Computed values

Formula  Functional  Distance to the closest Ir atom at the energetically most favorable site [Å]  Height h at the preferred adsorption site, above the top atom of the clean surface [Å]  Bader charge q in the most favorable site [e]  Absolute value of the Hirshfeld-projected spin moment on the adatom, most stable site [μ_B]  Energy of the hcp hollow relative to the fcc hollow [eV]
one adsorbed Ti atom on a (111)-oriented Ir substrate compressed by 1.5% along both in-plane directions  r2SCAN+rVV10  2.37  1.84  1.34  0.00  -0.220